Computed values

* tausonite (O3SrTi), P_Ti: DFT-HSE06 closest phosphorus–oxygen distance, charge state +1 1.75 Å, off-center displacement of P (charge state +1) 0.00 Å
* ferroelectric LiNbO3 [R3c], P on Nb's site: DD-RSH-CAM (remark: this charge state isn't settled) closest phosphorus–oxygen distance, charge state +4 1.50 Å, off-center displacement of P (charge state +4) 0.70 Å, closest phosphorus–oxygen distance, charge state +2 1.50 Å, off-center displacement of P (charge state +2) 0.72 Å, closest phosphorus–oxygen distance, charge state 0 1.50 Å, off-center displacement of P (charge state 0) 0.58 Å
* ordered PbZr0.5Ti0.5O3 [R3m, rhombohedral], P_Zr: DFT-r2SCAN (remark: this charge state isn't settled) closest phosphorus–oxygen distance, charge state +1 1.54 Å, off-center displacement of P (charge state +1) 0.60 Å, closest phosphorus–oxygen distance, charge state -1 1.63 Å, off-center displacement of P (charge state -1) 0.49 Å
* rutile GeO2, P_O: DFT-r2SCAN closest phosphorus–oxygen distance, charge state +5 1.61 Å, off-center displacement of P (charge state +5) 1.45 Å, closest phosphorus–oxygen distance, charge state +3 1.65 Å, off-center displacement of P (charge state +3) 1.25 Å, closest phosphorus–germanium distance, charge state 0 2.12 Å, off-center displacement of P (charge state 0) 0.38 Å
* t-O2Zr, P_O: DFT-r2SCAN closest phosphorus–oxygen distance, charge state +7 1.67 Å, off-center displacement of P (charge state +7) 1.64 Å, closest phosphorus–oxygen distance, charge state +1 1.73 Å, off-center displacement of P (charge state +1) 0.33 Å
* ferroelectric LiTaO3 [R3c], P on O's site: DFT-r2SCAN closest phosphorus–oxygen distance, charge state +7 1.53 Å, off-center displacement of P (charge state +7) 2.09 Å, closest phosphorus–oxygen distance, charge state +5 1.52 Å, off-center displacement of P (charge state +5) 1.42 Å, closest phosphorus–oxygen distance, charge state +3 1.62 Å, off-center displacement of P (charge state +3) 1.38 Å
* cubic O3Y2, P_O: DFT-r2SCAN closest phosphorus–oxygen distance, charge state +5 1.60 Å, off-center displacement of P (charge state +5) 2.36 Å, closest phosphorus–oxygen distance, charge state +1 1.77 Å, off-center displacement of P (charge state +1) 1.45 Å, closest phosphorus–yttrium distance, charge state -1 2.50 Å, off-center displacement of P (charge state -1) 0.58 Å
* rutile (O2Ti), P_O: DFT-HSE06 (remark: this charge state isn't settled) closest phosphorus–oxygen distance, charge state +7 1.51 Å, off-center displacement of P (charge state +7) 2.64 Å, closest phosphorus–oxygen distance, charge state +5 1.58 Å, off-center displacement of P (charge state +5) 1.57 Å, closest phosphorus–oxygen distance, charge state +4 1.58 Å, off-center displacement of P (charge state +4) 1.56 Å
* Dy2O3 [Ia-3, cubic], P_i: DFT-HSE06 closest phosphorus–oxygen distance, charge state +5 1.54 Å, closest phosphorus–oxygen distance, charge state +3 1.61 Å, closest phosphorus–oxygen distance, charge state +1 1.66 Å, closest phosphorus–oxygen distance, charge state -1 1.91 Å, closest phosphorus–dysprosium distance, charge state -3 2.48 Å
* ZnInGaO4 [R3m], P on O's site, on the 3a site with 3 Ga neighbours at a mean 1.91 Å: DFT-HSE06 closest phosphorus–oxygen distance, charge state +5 1.53 Å, off-center displacement of P (charge state +5) 1.50 Å, closest phosphorus–oxygen distance, charge state +3 1.55 Å, off-center displacement of P (charge state +3) 1.83 Å, closest phosphorus–oxygen distance, charge state +1 1.66 Å, off-center displacement of P (charge state +1) 0.71 Å